{"compound": "triclinic sodium disulfide", "space_group": "P1̄, no. 2", "system": "on the lattice of NaSe", "method": "GGA-PBEsol", "lowest optical phonon at the zone centre (negative if imaginary) [cm⁻¹]": 86.11, "mean electronic relative permittivity": 3.876, "long-wavelength refractive index (mean over directions)": 1.969}
{"compound": "Mg2Cd2HgTe5", "space_group": "Imm2", "method": "MACE-MPA-0 (machine-learned potential)", "lowest optical phonon at the zone centre (negative if imaginary) [cm⁻¹]": 24.90}
{"compound": "BaV2F6", "space_group": "P-31m", "method": "SevenNet-l3i5 (machine-learned potential)", "remark": "not the ground state", "lowest optical phonon at the zone centre (negative if imaginary) [cm⁻¹]": 88.01}
{"compound": "10H-silicon carbide", "space_group": "P3m1, no. 156", "system": "+0.5% biaxial strain in the (10-10) plane", "method": "GGA-PBEsol", "lowest optical phonon at the zone centre (negative if imaginary) [cm⁻¹]": 89.02, "mean electronic relative permittivity": 7.210, "long-wavelength refractive index (mean over directions)": 2.685, "experiment": "unstrained SiC (moissanite, P63mc): refractive index = 2.69 (single crystal); unstrained SiC (α): electronic permittivity = 6.7 (from n squared)"}
{"compound": "orthorhombic AlHf₂SiGe", "space_group": "Imm2, no. 44", "method": "HSE", "lowest optical phonon at the zone centre (negative if imaginary) [cm⁻¹]": 71.26}
{"compound": "rhombohedral In₂YNaCl₆", "space_group": "R3, no. 146", "system": "on the lattice of NaScIn2Cl6", "method": "GGA-PBEsol", "lowest optical phonon at the zone centre (negative if imaginary) [cm⁻¹]": 39.88, "mean electronic relative permittivity": 3.899, "long-wavelength refractive index (mean over directions)": 1.975, "birefringence (extraordinary less ordinary index)": -0.037}
{"compound": "hexagonal La₂RbCsO₄", "space_group": "P6̄m2, no. 187", "system": "+3% biaxial strain in the (0001) plane, other dimensions held", "method": "r2SCAN+D3(BJ)", "lowest optical phonon at the zone centre (negative if imaginary) [cm⁻¹]": 32.20, "mean electronic relative permittivity": 3.678, "long-wavelength refractive index (mean over directions)": 1.918, "birefringence (extraordinary less ordinary index)": -0.129}
{"compound": "monoclinic WZnSrO₅", "space_group": "C2/c, no. 15", "method": "r²SCAN", "lowest optical phonon at the zone centre (negative if imaginary) [cm⁻¹]": -136.2}
{"compound": "H2InCl5", "space_group": "P1", "method": "r2SCAN+D3(BJ)", "lowest optical phonon at the zone centre (negative if imaginary) [cm⁻¹]": 47.52}
{"compound": "cubic AlAg₄Sc", "space_group": "F4̄3m, no. 216", "method": "GGA-PBEsol", "lowest optical phonon at the zone centre (negative if imaginary) [cm⁻¹]": -49.28}
{"compound": "CdInAlSe3Te", "space_group": "P1", "system": "+3.6% uniaxial strain along [100], other dimensions held", "method": "GGA-PBEsol", "lowest optical phonon at the zone centre (negative if imaginary) [cm⁻¹]": 53.69}
{"compound": "trigonal TiP₂O₆F₂", "space_group": "P3̄m1, no. 164", "system": "+1.5% biaxial strain in the (0001) plane, other dimensions held", "method": "rVV10", "lowest optical phonon at the zone centre (negative if imaginary) [cm⁻¹]": 35.48}
{"compound": "triclinic SnCoCl₅F", "space_group": "P1, no. 1", "system": "at 2 GPa", "method": "PET-OMat-S (machine-learned potential)", "lowest optical phonon at the zone centre (negative if imaginary) [cm⁻¹]": 85.68}
{"compound": "rhombohedral Hg₆CdTe₇", "space_group": "R3m, no. 160", "system": "on the lattice of MgHg6Te7", "method": "r²SCAN", "lowest optical phonon at the zone centre (negative if imaginary) [cm⁻¹]": 13.05}
{"compound": "tetragonal La₂SrS₂H₄", "space_group": "I4/mmm, no. 139", "method": "SevenNet-0 (machine-learned potential)", "lowest optical phonon at the zone centre (negative if imaginary) [cm⁻¹]": 59.01}
{"compound": "trigonal Sn₃Se₄Te₂", "space_group": "P3m1, no. 156", "method": "r2SCAN+D3(BJ)", "lowest optical phonon at the zone centre (negative if imaginary) [cm⁻¹]": 16.97}